r2SCAN run on trigonal CdLaPt2Al2 (P-3m1, no. 164) finished: cell volume per atom = 20.0 A^3/atom
LDA run on monoclinic Cu4SnPbTe6 (Cm, no. 8) finished: cell volume per atom = 28.0 A^3/atom